Q: What does PBE give for NaSbO2 in #15?
A: The static dielectric constant is 18.6.